1. Ag2In3 (100) (C2/m), 9.0 Å thick: DFT (r2SCAN) surface energy 0.4 J/m²
2. IrSn2, (311)-oriented slab, with a thickness of about 8 Å: HISS calculated band gap 0.0 eV
3. Pb4S3Te (Cmmm): DFT (r2SCAN) lattice constant a 8.649 Å, lattice constant b 12.25 Å, lattice constant c 4.331 Å
4. LaZrNi2Ge2 (11-20) (P-3m1), 8.3 Å thick: DFT (r2SCAN) mean distance to the nearest neighbour 2.526 Å, distance between the film's outermost nuclei 6.388 Å, shortest distance between two atoms 2.383 Å
5. Hf2Zn3In (Fmmm), neutral In-on-Hf antisite defect (In_Hf) (next to 2 Hf, 2 In and 10 Zn), supercell size: 36 atoms, reference: pure elements: DFT (PBEsol) formation energy 1.1 eV
6. Zr5Cu2Al (I4/mmm): PET-MAD-S 1.6 (machine-learned potential) elastic constant C44 56.88 GPa, Poisson's ratio (Hill average) 0.348, longitudinal speed of sound in a polycrystal 4.773 km/s, transverse speed of sound in a polycrystal 2.304 km/s, elastic Debye temperature 289.0 K
7. WMoRhAl5 (P4/mmm): WC density of states within about 0.4 eV of the Fermi level 0.672 states/eV per atom
8. CsLiZrF6 (P312), (11-20) surface, 5.5 Å film: DFT-LDA ionization energy 9.0 eV
9. NbNiAl2 (I-4m2), Al-site Cd (Cd_Al) (site 2 of 2), 25% Cd doping: SCAN density of states within about 0.4 eV of the Fermi level 0.697 states/eV per atom
10. Hf4ZrS8Te2 (C2/m): PET-MAD-S 1.6 (machine-learned potential) (remark: doubtful: it includes the strain energy of another functional's geometry) formation energy -1.7 eV per atom
11. EuCdPb (11-20) (P63mc), 5.0 Å thick: DFT (r2SCAN) magnetic moment 2.3 μB per atom
12. Y5Ir2Pb (Fmmm), Y-site Ti (Ti_Y) (3-fold site), substituted fraction x = 1/20: BEEF-vdW density of states within about 0.4 eV of the Fermi level 0.991 states/eV per atom
13. Ag7In3 (100) (C2/m), 7.3 Å thick: WC (remark: doubtful: it includes the strain energy of another functional's geometry) surface energy 1.1 J/m²
14. Co2Al5 (P63/mmc), Co-site Ir (Ir_Co) (12-fold site), substituted fraction x = 1/8: AM05 (remark: doubtful: it includes the strain energy of another functional's geometry) substitution energy -0.9 eV
15. V3PN (Cmcm): PBEsol+DMFT largest lasting moment of a d shell in the paramagnet 0.212 μB, largest instantaneous moment of a d shell 1.838 μB, mass enhancement of the quasiparticles 1.311
16. Mg4RhAg (P4/mmm): SCAN density of states within about 0.4 eV of the Fermi level 0.276 states/eV per atom